monoclinic hafnium oxide, Mg-vacancy pair (Mg_Hf–V_O), charge +1, spin 1/2, on the O site with 3 Hf at a mean 2.08 Å, about C1 symmetry, nucleus: O with 2 Hf at 2.00 to 2.10 Å and 1 Mg at 2.11 Å, 2.57 Å from the atom with the most spin by HSE06 (remark: this charge is never the stable one) → Fermi contact hyperfine coupling a_iso of ¹⁷O -18.0 MHz, ¹⁷O dipolar hyperfine coupling T (A∥ = a_iso + 2T) -13.2 MHz, ¹⁷O C_Q 1.79 MHz, η_EFG 0.41, ∫(ρ↑ − ρ↓) dV over the atom's Voronoi cell 0.076 electrons, s-orbital spin population in the atom's PAW sphere 0.003 electrons
α-quartz silica, Si-site Zn, charge -1, spin 1/2, about C2 symmetry, nucleus: O with 2 Si at 1.61 to 1.63 Å, 2.56 Å from the atom with the most spin, mean of 2 alike by DD-PBE0 on HSE06 geometries → Fermi contact hyperfine coupling a_iso of ¹⁷O 0.15 MHz, ¹⁷O dipolar hyperfine coupling T (A∥ = a_iso + 2T) -1.30 MHz, ¹⁷O C_Q -5.10 MHz, ∫(ρ↑ − ρ↓) dV over the atom's Voronoi cell 0.006 electrons